Formula; Symmetry; Functional; Formation energy per atom [eV/atom]
Mg6ThO8; P4/nmm; r²SCAN+U; -3.21
orthorhombic BiSbSe3; Pnma; vdW-DF-cx; -0.31
barium digermanide; P4_332; GGA-PBEsol; -0.55
Hf6Ge7Se7; Amm2; r²SCAN; -0.93
Ta3Co3Sb4; I-43d; r²SCAN+rVV10; -0.04
Cs2Mo6Te3Se3; P-6; r²SCAN+rVV10; -0.72
metaarsenic acid; C2/c; rev-vdW-DF2; -1.12
ordered Cd0.25Zn0.75O; Pmn2_1; r²SCAN+rVV10; -1.54
alpha-Rh2As; -; r²SCAN; -0.53
Rh2Au2Zn3; I4/mmm; r²SCAN; -0.35
Ag12Hg6PdGe5S24; P1; r²SCANh; -0.27
Pt8Zn; I4/mmm; r²SCAN; -0.18
ScZr2Ge3; Cmcm; r²SCAN; -0.88
Y2O2Te; I4/mmm; r²SCAN+D4; -3.30
Ni3Ga2Ge3O12; C2/m; HSE06; -1.67
Mg3N6Te2; R-3; r²SCAN+rVV10; -0.05
La2CrRuO6; P21/c; r²SCAN; -2.77
TaPt3; Pm-3m; r²SCAN; -0.57
Ba3Al2As4; C2/c; r²SCAN+rVV10; -1.18
KNaBaCu4O8; Pmmn; r²SCAN; -1.26
Hf4Zr3TiO16; P1; r²SCAN; -3.68
Sr15AcBiCr15O64; P-4; r²SCAN; -2.51
Mg4Mo6O15; Fmm2; r²SCAN; -2.29
Cs2Pd6B3; P-3; r²SCAN; -0.06
Ni2HfGa; Fm-3m; r²SCAN; -0.55
LaCu3O4; Pm-3n; r²SCAN; -1.58
LiCu3AlSbO6; P6_322; r²SCAN; -1.66
Li2Y14SnSi15; Pmm2; r²SCAN; -0.81
GaZr2AsSeS; P-4m2; r²SCAN; -1.32
Ba4Pd; Cmcm; r²SCAN; -0.23
ScTiN; Cmmm; r²SCAN; -1.36
chromium germanium carbide; Cmcm; r²SCAN; 0.11